Calculated properties

As measured, GeSe (orthorhombic, Pnma) has a band gap of 1.16 eV. Within rev-vdW-DF2, GeSe [P6₃/mmc] is found to have a calculated band gap Eg of 0.00 eV.